DFT results

According to r²SCAN+rVV10, the band of the bend of OH bonded to Si (the higher in wavenumber of 2 such; one mode per cell) at the reacting site after the step O-HfCl3* + NH3 → O-HfCl2(NH2)* + HCl (earlier: HfCl4 binds at O-H and loses Cl as HCl) on hydroxylated α-cristobalite SiO2(101) (single silanols, 4.9 OH/nm²) (1.6 nm² cell) (remark: not checked against measurements; the product may have lower forms) has a per-cell infrared absorption intensity for light polarized normal to the surface of 18 km/mol.
At the PBEsol level, the band of the rock of BH2 bonded to two Si (mixed with the twist of BH2 bonded to two Si; one mode per cell) at the reacting site after the step B2H6(g) → BH3* + BH3(g) (at the two atoms of one dimer (bare Si and bare Si)) on otherwise H-covered Si(001)-2×1 (2.4 nm² cell) (remark: not checked against measurements; the product may have lower forms) shows a per-cell infrared absorption intensity for light polarized normal to the surface of 0.0 km/mol.